Computed values

PdPtTiZn [I-4m2] / HISS / computed bandgap: 0.00 eV
HfPtRuSb2Ti [Cc], uniaxial strain ε = +2.4% along [010] / r2SCAN / lowest optical phonon frequency at Γ (imaginary shown as negative): 91.71 cm⁻¹